Simulation summary

Crystal & Symmetry & System & experiment & Method & Calculated band gap [eV] \\
\hline
Sc$_{2}$TiSiO$_{7}$ & Cm & (010) facet, 8.6 Å film & - & DFT (PBE) & 3.96 \\
wurtzite GaAs & - & (10$\bar{1}$0) facet, 13.8 Å film & bulk GaAs (zincblende, F-43m): band gap = 1.4 eV & HSE06@PBE & 1.51 \\
V$_{2}$CB & - & (110) surface slab, about 8 Å thick ({100} on the underlying cubic axes), with Nb for the outermost V & - & DFT (PBE) & 0.00 \\
GeSb$_{2}$SeTe$_{3}$ & R3m & ultrathin sheet, 1 layer & - & r²SCAN+rVV10 & 0.82 \\